Simulation summary

GGA-PBEsol predicts that Cd4Mg3ZnS2Te6 (space group Cm) has a formation energy per atom of -0.6 eV/atom.

r²SCAN predicts that NbW2Mo (space group Immm) has a formation energy per atom of -0.1 eV/atom.

SevenNet-l3i5 (machine-learned potential) predicts that Ca3LaInSnGe4 (space group Pm) has a formation energy per atom of -0.6 eV/atom.

r²SCAN gives GaPd6Sr2 (space group C2/m) a formation energy per atom of -0.6 eV/atom.